First-principles data

[optB88-vdW//rev-vdW-DF2] CCHCH(O)CHCCC* on Ru(101̄1) (remark: the same calculation in rev-vdW-DF2 missed its lab check): ΔEf (vs. CH₄(g), H₂O(g), H₂(g)) = 7.09 eV
[RPBE//rev-vdW-DF2] Ni(CH2CHCH) adsorbed on Ni-terminated δ-Ni2Si(100) (axes b < a < c) (remark: the same calculation in rev-vdW-DF2 missed its lab check): formation energy with Ni(s), CH₄(g) and H₂(g) as reference states = 3.74 eV
[RPBE//rev-vdW-DF2] Mo₂N(001) slab (β phase, Mo/N termination) with (CH₃)₃CN adsorbed (remark: the same calculation in rev-vdW-DF2 missed its lab check): ΔEf (vs. CH₄(g), NH₃(g), H₂(g)) = 3.39 eV
[HSE06 (relaxed in HSE06)] interstitial Cl in amorphous Ga-Zn oxide (Ga:Zn = 5:1), at a site where it rests at charge -1 as a chloride ion, with Cl bonded to Ga at 2.26 Å, Fermi level at the conduction band minimum, against ½Cl2 (remark: a learned potential made the glass; not checked against measurements; one site in one model; includes a lasting rearrangement of the glass): formation energy in charge state -1 = -1.62 eV
[optB88-vdW//rev-vdW-DF2] SiH₃ on Cl-precovered Rh(111) (7.0 Cl/nm²), 1.01 nm² surface supercell (remark: the same calculation in rev-vdW-DF2 missed its lab check on clean surfaces; an adsorbed state may be short-lived): formation energy relative to SiH₄(g) and H₂(g) = -0.83 eV
[optB88-vdW//rev-vdW-DF2] SiN adsorbed on Al/Sc-terminated Al3Sc(111) (remark: the same calculation in rev-vdW-DF2 missed its lab check): ΔEf (vs. NH₃(g), SiH₄(g), H₂(g)) = -0.64 eV
[rev-vdW-DF2] Al(CH₃)* on Mo(110) (remark: this method missed its lab check): formation energy with Al(s), CH₄(g) and H₂(g) as reference states = -0.63 eV
[DD-PBE0] F_i in a-In-Ga-Zn-O (In:Ga:Zn = 3:2:1), at a site where it rests at charge -1 as a fluoride ion, with F bonded to In at 2.11 Å, Zn at 2.23 Å, In at 2.28 Å, Zn at 2.37 Å, Fermi level at the conduction band minimum, against ½F2 (remark: a learned potential made the glass; not checked against measurements; one site in one model): formation energy in charge state -1 = -2.93 eV
[RPBE//rev-vdW-DF2] CN on Si-precovered (16.1 nm⁻²), Si-terminated CoSi₂(111), 1.12 nm² surface supercell (remark: the same calculation in rev-vdW-DF2 missed its lab check on clean surfaces): ΔEf (vs. CH₄(g), NH₃(g), H₂(g)) = 2.82 eV, ΔΔE_ads vs. clean surface (positive = weaker binding) = -0.21 eV
[optB88-vdW//rev-vdW-DF2] SiHF₂ adsorbed at the (011) face of IrSi with Si termination (axis convention b < a < c) (remark: the same calculation in rev-vdW-DF2 missed its lab check): ΔEf (vs. HF(g), SiH₄(g), H₂(g)) = -3.97 eV
[PBEsol on r2SCAN geometries] niobium mononitride (NbN) [No. 187], neutral V_{Nb} defect (remark: not checked against measurements): defect formation energy with the Nb chemical potential set to bulk Nb = 3.69 eV
[optB88-vdW//rev-vdW-DF2] C(CHCH)CHCHCHCH ring adsorbed on Ir(111) (remark: the same calculation in rev-vdW-DF2 missed its lab check): formation energy relative to CH₄(g) and H₂(g) = 5.79 eV
[HSE06 (relaxed in HSE06)] peroxide defect (q = +2) formed by hole self-trapping in amorphous In-Ga oxide with In:Ga = 3:1, EF at the conduction band minimum, pristine-film reference, on atoms within a few Å of an O site with states at the VBM (original first shell: 1 Ga at 2.03 Å, 2 In at 2.08 and 2.08 Å) (remark: a learned potential made the glass; not checked against measurements, and a related check on crystals missed; one site in one model): formation energy in charge state +2 = 2.42 eV
[optB88-vdW//rev-vdW-DF2] Ta(CH₂)(CH₃)₂Cl₂ adsorbed on the Al-terminated Al₃Ta(110) surface (remark: the same calculation in rev-vdW-DF2 missed its lab check): formation energy taking Ta(s), CH₄(g), HCl(g) and H₂(g) as the reference states = -0.74 eV
[r2SCAN] N_O in a-Ga₂O₃, O position with first-shell Ga at 1.79, 1.86, 1.98 Å in the undefected host, EF at the CB minimum, (1/2)N₂ and (1/2)O₂ as energy references (remark: a learned potential made the glass; not checked against measurements, and a related check on crystals missed; a single hole may be bound too weakly; one site in one model): formation energy in charge state 0 = 4.66 eV
[HSE06] F on O's site in amorphous InGaZnO4 of low density (5.53 g/cm³), at an O site originally bonded to Ga at 1.90 Å, In at 2.25 Å, In at 2.25 Å, In at 2.32 Å, Fermi level at the conduction band minimum, against ½F2 and ½O2 (remark: a learned potential made the glass; not checked against measurements; one site in one model): formation energy in charge state +1 = -1.14 eV
[optB88-vdW//rev-vdW-DF2] SiC adsorbed on Si-terminated C54-TiSi2(111) (remark: the same calculation in rev-vdW-DF2 missed its lab check): ΔEf (vs. CH₄(g), SiH₄(g), H₂(g)) = 1.12 eV
[optB88-vdW//rev-vdW-DF2] AlH(Me-amd) adsorbed on Al-terminated RuAl(100), Me-amd: N,N'-dimethylacetamidinate (remark: the same calculation in rev-vdW-DF2 missed its lab check; some starts fell apart, so it may be short-lived): formation energy taking Al(s), CH₄(g), NH₃(g) and H₂(g) as the reference states = 2.11 eV
[optB88-vdW//rev-vdW-DF2] atomic O adsorbed on Al/Ni-terminated NiAl(110) precovered with 4.3 CO per nm², 0.94 nm² surface supercell (remark: the same calculation in rev-vdW-DF2 missed its lab check on clean surfaces): formation energy relative to H₂O(g) and H₂(g) = -1.32 eV, ΔΔE_ads vs. clean surface (positive = weaker binding) = -0.36 eV
[rev-vdW-DF2] adsorbed IrHF₅ on Al/Ir-terminated IrAl(110) (remark: this method missed its lab check; some starts fell apart, so it may be short-lived): formation energy with Ir(s), HF(g) and H₂(g) as reference states = 0.70 eV
[rev-vdW-DF2] CHCHCHCCH adsorbed on Si-terminated hexagonal MoSi2(10-11) (remark: this method missed its lab check): formation energy relative to CH₄(g) and H₂(g) = 5.01 eV
[HSE06 (relaxed in HSE06)] fluorine substituting for oxygen in amorphous indium gallium zinc oxide (In:Ga:Zn = 1:4:1), O position with first-shell Ga at 1.80, 1.81, 2.03 Å in the undefected host, EF at the CB minimum, (1/2)F₂ and (1/2)O₂ as energy references (remark: a learned potential made the glass; not checked against measurements; one site in one model): formation energy in charge state +1 = -0.40 eV
[HSE06] F on O's site in amorphous In-Ga oxide (In:Ga = 1:2), at an O site originally bonded to Ga at 1.79 Å, Ga at 1.83 Å, Fermi level at the conduction band minimum, against ½F2 and ½O2 (remark: a learned potential made the glass; not checked against measurements; one site in one model): formation energy in charge state +1 = -0.50 eV, formation energy in charge state -1 = -0.53 eV
[HISS] O_i in a-In-Ga-Zn-O (In:Ga:Zn = 4:1:1), at a site where it rests at charge 0 as a peroxide ion, with O bonded to Ga at 1.94 Å, Zn at 2.11 Å, In at 2.47 Å, and O bonded to In at 2.25 Å, In at 2.29 Å, Fermi level at the conduction band minimum, against ½O2 (remark: a learned potential made the glass; not checked against measurements, and a related check on crystals missed; a single hole may be bound too weakly; one site in one model): formation energy in charge state -1 = -0.44 eV